Simulation summary

We ran r2SCAN on a Zn atom (bonded to 4 O; 2.52 Å from the defect) at interstitial H (charge -1; as H on metal; nearest metals Ga at 1.6 Å, Zn at 2.5 Å, Zn at 2.8 Å, Ga at 3.1 Å and Ga at 3.2 Å) in amorphous InGaZnO4 (cooled at 270 K/ps) (remark: such values missed their lab check; a learned potential made the glass; usually not the lowest form at this charge) and found that its ⁶⁷Zn NQCC (C_Q) is 26.7 MHz and its asymmetry ηQ of the quadrupole coupling tensor is 0.12.

When a Zn atom (bonded to 5 O; 3.72 Å from the defect) at an O vacancy holding two H (charge 0; as two H on metals; the missing O was bonded to 1 Ga and 3 Zn; nearest metals Ga at 1.9 Å, Zn at 2.0 Å, Zn at 2.0 Å, Zn at 2.3 Å and Ga at 3.4 Å) in a-InGaZnO (In:Ga:Zn = 1:3:6) is calculated with HSE06 on r2SCAN geometries (remark: such values missed their lab check; a learned potential made the glass), the ⁶⁷Zn NQCC (C_Q) is 11.7 MHz.

When a Zn atom (neighbours O at 1.82, 1.89 and 1.95 Å; nearest metal Ga at 2.66 Å; 2.43 Å from the defect) at an O vacancy (charge +2; the missing O was bonded to 4 Zn; nearest metals Zn at 2.4 Å, Zn at 2.5 Å, Zn at 2.5 Å, Zn at 2.7 Å and Zn at 3.6 Å) in amorphous GaZnO_x (Ga/Zn = 1/5) is calculated with HSE06 on r2SCAN geometries (remark: such values missed their lab check; a learned potential made the glass), the ⁶⁷Zn NQCC (C_Q) is 53.7 MHz and the asymmetry ηQ of the quadrupole coupling tensor is 0.67.

We ran r2SCAN on a Zn atom (bonded to 4 O; 2.89 Å from the defect) at an O vacancy (charge 0; the missing O was bonded to 2 In and 2 Zn; nearest metals Zn at 1.7 Å, In at 1.8 Å, In at 2.1 Å, Zn at 2.9 Å and Zn at 3.5 Å) in amorphous InZnO_x (In/Zn = 1/2) (remark: such values missed their lab check; a learned potential made the glass; it may ionize in a larger cell) and found that its ⁶⁷Zn NQCC (C_Q) is -28.4 MHz and its asymmetry ηQ of the quadrupole coupling tensor is 0.82.

When a Zn atom (bonded to 4 O; 3.90 Å from the defect) at an O vacancy holding two H (charge 0; as two H on metals; the missing O was bonded to 2 Ga and 1 Zn; nearest metals Zn at 1.9 Å, Ga at 1.9 Å, Ga at 2.1 Å, Ga at 3.0 Å and Ga at 3.1 Å) in a-InGaZnO (In:Ga:Zn = 1:1:4) is calculated with r2SCAN (remark: such values missed their lab check; a learned potential made the glass; includes a lasting rearrangement of the glass; the sign means little, as η is near 1), the ⁶⁷Zn NQCC (C_Q) is -9.7 MHz and the asymmetry ηQ of the quadrupole coupling tensor is 0.90.

When a Zn atom (bonded to 4 O; 2.95 Å from the defect) at an O vacancy holding two H (charge 0; as two H on metals; the missing O was bonded to 2 In and 2 Zn; nearest metals Zn at 1.8 Å, In at 2.2 Å, In at 2.4 Å, Zn at 3.0 Å and Ga at 3.4 Å) in a-InGaZnO (In:Ga:Zn = 1:1:2) is calculated with HSE06 on r2SCAN geometries (remark: such values missed their lab check; a learned potential made the glass), the ⁶⁷Zn NQCC (C_Q) is 38.8 MHz.

We ran r2SCAN with semicore states on a Zn atom (bonded to 4 O at 1.97 to 2.06 Å) in amorphous In-Zn oxide (In:Zn = 1:3) (defect-free, quenched sample 4) (remark: such values missed their lab check; a learned potential made the glass) and found that its ⁶⁷Zn NQCC (C_Q) is 38.0 MHz.

We ran HSE06 on r2SCAN geometries on a Zn atom (bonded to 4 O; 3.55 Å from the defect) at an O vacancy (charge 0; the missing O was bonded to 2 In and 1 Ga; nearest metals In at 1.5 Å, In at 1.6 Å, Ga at 2.9 Å, Ga at 3.1 Å and In at 3.4 Å) in a-InGaZnO (In:Ga:Zn = 3:1:2) (remark: such values missed their lab check; a learned potential made the glass; it may ionize in a larger cell; includes a lasting rearrangement of the glass; the sign means little, as η is near 1) and found that its ⁶⁷Zn NQCC (C_Q) is -17.2 MHz.

When a Zn atom (bonded to 4 O at 1.90 to 2.07 Å) in amorphous In-Ga-Zn oxide (In:Ga:Zn = 1:3:2) (defect-free, quenched sample 2) is calculated with r2SCAN (remark: such values missed their lab check; a learned potential made the glass), the ⁶⁷Zn NQCC (C_Q) is -21.8 MHz and the asymmetry ηQ of the quadrupole coupling tensor is 0.20.

When a Zn atom (bonded to 5 O; 3.97 Å from the defect) at an O vacancy holding one H (charge +1; as H on metal; the missing O was bonded to 1 Ga and 2 Zn; nearest metals Ga at 1.9 Å, Zn at 2.0 Å, Zn at 2.3 Å, In at 3.0 Å and Ga at 3.4 Å) in a-InGaZnO (In:Ga:Zn = 5:1:3) is calculated with r2SCAN (remark: such values missed their lab check; a learned potential made the glass), the ⁶⁷Zn NQCC (C_Q) is 19.0 MHz and the asymmetry ηQ of the quadrupole coupling tensor is 0.46.

When a Zn atom (bonded to 4 O; 3.29 Å from the defect) at an O vacancy holding two H (charge 0; as two H on metals; the missing O was bonded to 1 In and 3 Zn; nearest metals Zn at 1.9 Å, Zn at 1.9 Å, In at 2.1 Å, Zn at 2.2 Å and In at 3.6 Å) in a-InGaZnO (In:Ga:Zn = 5:1:6) is calculated with HSE06 on r2SCAN geometries (remark: such values missed their lab check; a learned potential made the glass; the sign means little, as η is near 1), the ⁶⁷Zn NQCC (C_Q) is 12.5 MHz.

We ran HSE06 on r2SCAN geometries on a Zn atom (bonded to 4 O; 2.27 Å from the defect) at an O vacancy (charge +2; the missing O was bonded to 1 In, 2 Ga and 1 Zn; nearest metals Ga at 1.9 Å, Ga at 2.2 Å, Zn at 2.3 Å, In at 2.7 Å and Ga at 3.0 Å) in a-InGaZnO (In:Ga:Zn = 2:3:1) (remark: such values missed their lab check; a learned potential made the glass) and found that its ⁶⁷Zn NQCC (C_Q) is -32.5 MHz.

We ran HSE06 on r2SCAN geometries on a Zn atom (neighbours O at 1.91, 1.92, 2.01 and 2.04 Å; nearest metal Zn at 2.73 Å; 3.79 Å from the defect) at interstitial H (charge +1; as a hydroxyl; nearest metals Ga at 2.4 Å, Ga at 2.5 Å, Zn at 2.8 Å, Zn at 2.9 Å and Zn at 3.3 Å) in amorphous GaZnO_x (Ga/Zn = 2/1) (remark: such values missed their lab check; a learned potential made the glass; includes a lasting rearrangement of the glass) and found that its ⁶⁷Zn NQCC (C_Q) is 32.8 MHz and its asymmetry ηQ of the quadrupole coupling tensor is 0.28.

When a Zn atom (bonded to 4 O; 3.41 Å from the defect) at interstitial H (charge -1; as a hydroxyl; nearest metals Ga at 2.3 Å, Ga at 2.4 Å, Zn at 2.6 Å, Zn at 2.6 Å and Zn at 2.6 Å) in amorphous In-Ga-Zn oxide (In:Ga:Zn = 2:1:1) is calculated with LAK on r2SCAN geometries (remark: such values missed their lab check; a learned potential made the glass; it may ionize in a larger cell; metals trap two of the electrons, and in HSE06 such forms are almost never as stable as charge +1; the sign means little, as η is near 1), the ⁶⁷Zn NQCC (C_Q) is -17.2 MHz.

When a Zn atom (bonded to 4 O; 2.32 Å from the defect) at interstitial H (charge +1; as a hydroxyl; nearest metals Zn at 2.3 Å, Zn at 2.5 Å, In at 2.7 Å, Ga at 2.9 Å and Ga at 3.0 Å) in amorphous In-Ga-Zn oxide (In:Ga:Zn = 2:2:1) is calculated with HSE06 on r2SCAN geometries (remark: such values missed their lab check; a learned potential made the glass; includes a lasting rearrangement of the glass), the ⁶⁷Zn NQCC (C_Q) is -21.1 MHz.

We ran HSE06 on r2SCAN geometries on a Zn atom (neighbours O at 1.92, 1.95 and 1.99 Å; H at 1.73 Å; nearest metal Zn at 2.98 Å; 1.73 Å from the defect) at an O vacancy holding one H (charge -1; as H on metal; the missing O was bonded to 1 In, 2 Ga and 1 Zn; nearest metals Zn at 1.8 Å, In at 2.2 Å, Ga at 2.4 Å, Ga at 3.1 Å and Zn at 3.4 Å) in amorphous In-Ga-Zn oxide (In:Ga:Zn = 1:2:1) (remark: such values missed their lab check; a learned potential made the glass; it may ionize in a larger cell; metals trap two of the electrons, and in HSE06 such forms are almost never as stable as charge +1) and found that its ⁶⁷Zn NQCC (C_Q) is -18.7 MHz and its asymmetry ηQ of the quadrupole coupling tensor is 0.53.

We ran HSE06 on r2SCAN geometries on a Zn atom (bonded to 4 O; 3.96 Å from the defect) at an O vacancy holding two H (charge +2; as one H on metal and a hydroxyl; the missing O was bonded to 1 In and 3 Zn; nearest metals Zn at 1.9 Å, Zn at 2.2 Å, In at 2.3 Å, Zn at 2.8 Å and Zn at 3.1 Å) in amorphous InZnO_x (In/Zn = 1/5) (remark: such values missed their lab check; a learned potential made the glass) and found that its ⁶⁷Zn NQCC (C_Q) is 23.7 MHz.